| compound | symmetry | theory | Vickers hardness (empirical estimate) [GPa] | longitudinal speed of sound in a polycrystal [km/s] | transverse speed of sound in a polycrystal [km/s] | elastic Debye temperature [K] |
|---|---|---|---|---|---|---|
| orthorhombic Sn$_{6}$SiGe$_{3}$ | Imm2 | PBEsol | 3.903 | 3.963 | 2.187 | 235.0 |
| Al2B4As3PSb2 | Cm | PBEsol | 10.46 | 6.394 | 3.852 | 486.8 |